First-principles data

BiFe2Si2O9 (space group P1)
functional: r²SCAN+U+rVV10
hole mass within layers: 6.5 m_e
hole density of states mass: 9.5 m_e
effective density of valence states at 300 K: 7.3e+20 per cm³
distance to the next valence band of its spin: 0.41 eV
distance to the valence top of the other spin: 0.17 eV